bare W(110) versus amorphous Si3N4 with 4.3 NH2 and 4.3 NH per nm², initial uptake of Si2Cl6 after the inhibitor aniline (100 Pa; a full layer wherever it stays), precursor at 10 Pa by transition-state theory on r²SCAN+rVV10 (no better than guessing on published processes) (remark: this method missed its lab check on sticking probabilities; first steps on ideal surfaces, not a film's selectivity; one patch of a glass that a learned potential made; the limits are for a further step that takes 1 s or no time; the slab has a lower form; this approach missed its lab check on selectivity; uptake on W(110) is rough) → lower limit of log10 of the uptake rate on W(110) over that on Si3N4 (550 °C) -0.1, upper limit of log10 of the uptake rate on W(110) over that on Si3N4 (550 °C) 3.4